We ran r2SCAN on Ca2PtRhO6 (space group C2/m) and found that its vibrational free energy (50 K) is 67 meV/atom, its vibrational free energy (100 K) is 66 meV/atom, its vibrational free energy (200 K) is 59 meV/atom, its vibrational free energy (298 K) is 45 meV/atom, its vibrational free energy (600 K) is -36 meV/atom and its vibrational free energy (1000 K) is -198 meV/atom.
When YBiO4 (space group P2/c) is calculated with r2SCAN + spin-orbit coupling (remark: The undoped crystal's own electrons and holes change the coefficient by 10 μV/K or more up to 10¹⁸ per cm³ at 900 K, and the second set's often at heavier doping and lower temperature too. Those values hang on the gap, and on giving electrons and holes the same relaxation time. r2SCAN usually makes a gap too narrow. HSE06 gives these bands a gap of 2.20 eV), the undoped Seebeck coefficient (best conducting, 900 K) is -587 μV/K, the undoped Seebeck coefficient (second, 900 K) is -529 μV/K and the undoped Seebeck coefficient (third, 900 K) is -664 μV/K.